Zr3PtPd2Al3 in P-62m by PBEsol+DMFT -> largest lasting moment of a d shell in the paramagnet 0.019 μB, largest instantaneous moment of a d shell 0.820 μB, mass enhancement of the quasiparticles 1.004
tetragonal AsBaMn in P4/nmm by PBEsol+DMFT -> largest lasting moment of a d shell in the paramagnet 3.103 μB, largest instantaneous moment of a d shell 3.357 μB
InNi2Ga in P4/mmm by PBEsol+DMFT -> largest lasting moment of a d shell in the paramagnet 0.040 μB, largest instantaneous moment of a d shell 0.949 μB, mass enhancement of the quasiparticles 1.231
orthorhombic AlPdRhZn in Imm2 by PBEsol+DMFT -> largest lasting moment of a d shell in the paramagnet 0.045 μB, largest instantaneous moment of a d shell 1.071 μB, mass enhancement of the quasiparticles 1.058
monoclinic Al<sub>4</sub>Au<sub>4</sub>Nb<sub>3</sub>V in C2/m by PBEsol+DMFT -> largest lasting moment of a d shell in the paramagnet 2.540 μB, largest instantaneous moment of a d shell 2.943 μB
tetragonal HfInTi in P4/nmm by PBEsol+DMFT -> largest lasting moment of a d shell in the paramagnet 0.249 μB, largest instantaneous moment of a d shell 1.651 μB, mass enhancement of the quasiparticles 1.156
orthorhombic As<sub>2</sub>BaFe<sub>4</sub>P<sub>2</sub>Sr in Amm2 by PBEsol+DMFT -> largest lasting moment of a d shell in the paramagnet 0.297 μB, largest instantaneous moment of a d shell 1.757 μB, mass enhancement of the quasiparticles 1.443
rhombohedral Ag<sub>4</sub>Ru in R-3m, in the RuPt<sub>4</sub> lattice by PBEsol+DMFT -> largest lasting moment of a d shell in the paramagnet 0.519 μB, largest instantaneous moment of a d shell 1.644 μB, mass enhancement of the quasiparticles 1.406